1. HoAuGe (space group P63mc), positive charge carriers (holes): r²SCAN+SOC (remark: The undoped crystal's own electrons and holes change the coefficient by 10 μV/K or more up to 10²⁰ per cm³ at 300 K, up to 10²⁰ at 600 K and up to 10²⁰ at 900 K, and the second set's often at heavier doping and lower temperature too. Those values, of which some even have their sign reversed, hang on the overlap, and on giving electrons and holes the same relaxation time. r2SCAN can close a real gap. In the DFT code and without spin-orbit coupling, HSE06 gives these bands no gap) thermopower S with 1e+18 carriers/cm³ at 300 K -34 uV/K, thermopower S with 1e+19 carriers/cm³ at 300 K -33 uV/K, thermopower S with 1e+20 carriers/cm³ at 300 K -13 uV/K, thermopower S with 1e+21 carriers/cm³ at 300 K 17 uV/K
2. RuGa2 (space group Fddd), positive charge carriers (holes): r²SCAN+SOC (remark: The undoped crystal's own electrons and holes change the coefficient by 10 μV/K or more up to 10¹⁹ per cm³ at 600 K and up to 10¹⁹ at 900 K, and the second set's often at heavier doping and lower temperature too. Those values hang on the gap, and on giving electrons and holes the same relaxation time. HSE06 gives these bands a gap of 0.59 eV) thermopower S with 1e+18 carriers/cm³ at 300 K 294 uV/K, thermopower S with 1e+19 carriers/cm³ at 300 K 124 uV/K, thermopower S with 1e+20 carriers/cm³ at 300 K 54 uV/K
3. thorium diselenide (ThSe2) (space group Pnma), conduction electrons: HSE06+SOC thermopower S with 1e+18 carriers/cm³ at 300 K -440 uV/K, thermopower S with 1e+19 carriers/cm³ at 300 K -246 uV/K, thermopower S with 1e+20 carriers/cm³ at 300 K -80 uV/K
4. C4H5AgN2 (space group P21/c), positive charge carriers (holes): HSE06+SOC thermopower S with 1e+18 carriers/cm³ at 300 K 713 uV/K, thermopower S with 1e+19 carriers/cm³ at 300 K 515 uV/K, thermopower S with 1e+20 carriers/cm³ at 300 K 317 uV/K, thermopower S with 1e+21 carriers/cm³ at 300 K 122 uV/K